DFT results

SiCl adsorption on Si-terminated MnP-type RhSi(011), axes ordered b < a < c by r2SCAN+rVV10//rev-vdW-DF2 (remark: the same calculation in rev-vdW-DF2 missed its lab check) -> reaction energy to form it from the gases SiH₄, HCl and H₂ -1.57 eV
F₂ on the (0001) surface of θ-TaN with a full NH layer in the positions of the next N, coverage 1.12 per nm², reacted: split into 2 × F (on Ta), 1 F-F bond opened by r2SCAN+rVV10 (remark: an idealized termination) -> minimum F-Ta distance between adsorbate F and surface Ta 1.92 Å